Q: What does r²SCAN give for a (11$\bar{2}$0)-oriented Hf$_{2}$N$_{2}$Se surface (space group P6$_{3}$/mmc, hexagonal) (7.2 Å slab)?
A: The surface energy is 1.42 J/m^2.

Q: What does r2SCAN+SOC give for the (100) surface of In2Al3P2As3 (space group C2) (9.1 Å film) (remark: doubtful: it includes the strain energy of another functional's geometry)?
A: The surface energy is 1.09 J/m^2.

Q: What does r2SCAN+SOC give for a (11$\bar{2}$0)-oriented WRaF$_{6}$ surface (space group R$\bar{3}$m, rhombohedral) (3.8 Å slab)?
A: The surface energy is 0.27 J/m^2.

Q: What does MACE-MPA-0 (machine-learned potential) give for a (100)-oriented InCo$_{2}$U$_{2}$ surface (space group P4/mbm, tetragonal) (3.7 Å slab)?
A: The surface energy is 1.58 J/m^2.

Q: What does PET-OMAD-S (machine-learned potential) give for a (010)-oriented Sc$_{6}$SiSe$_{3}$S$_{2}$ surface (space group C2/m, monoclinic) (5.6 Å slab)?
A: The surface energy is 1.13 J/m^2.

Task: estimate the PET-OMAD-S (machine-learned potential) result for the (010) surface of SrZrSe3 (space group Pnma) (3.9 Å film).
Answer: surface energy 0.41 J/m^2

Q: What does PET-OMat-S (machine-learned potential) give for the (001) surface of MnCo4Ge6 (space group I-42m) (4.3 Å film)?
A: The surface energy is 1.48 J/m^2.

Task: estimate the r2SCAN+SOC result for the (010) surface of Ag2H2F5 (space group Immm) (7.2 Å film) (remark: doubtful: it includes the strain energy of another functional's geometry).
Answer: surface energy 0.18 J/m^2